Simulation summary

[r2SCAN meta-GGA] amorphous InGaZnO4 of low density (4.75 g/cm³), O atom (bonded to 2 In and 1 Zn; 3.71 Å from the defect) at interstitial H (charge +1; as a hydroxyl; nearest metals Ga at 2.5 Å, In at 2.8 Å, In at 2.9 Å, In at 3.0 Å and In at 3.0 Å) (remark: not checked against measurements; a learned potential made the glass; includes a lasting rearrangement of the glass; without the cell's charged background, about 0.2 eV higher per unit of positive charge; with the core hole its sign may differ): initial-state O 1s core-level shift (CLS) from the mean O binding energy in the defect-free film = -0.59 eV, defect-induced initial-state shift in the O 1s binding energy of the same atom = -0.09 eV
[r2SCAN meta-GGA] amorphous indium gallium zinc oxide with an atomic ratio of In:Ga:Zn = 1:2:1, O atom (bonded to 1 In and 2 Ga; 2.84 Å from the defect) at an O vacancy holding one H (charge -1; as H on metal; the missing O was bonded to 1 In, 2 Ga and 1 Zn; nearest metals Ga at 1.8 Å, In at 2.0 Å, In at 2.2 Å, Zn at 2.5 Å and In at 3.2 Å) (remark: not checked against measurements; a learned potential made the glass; the structure isn't a minimum in HSE06; metals trap two of the electrons, and in HSE06 such forms are almost never as stable as charge +1; without the cell's charged background, about 0.2 eV higher per unit of positive charge; with the core hole its sign may differ): initial-state O 1s core-level shift (CLS) from the mean O binding energy in the defect-free film = -0.23 eV, defect-induced initial-state shift in the O 1s binding energy of the same atom = -0.17 eV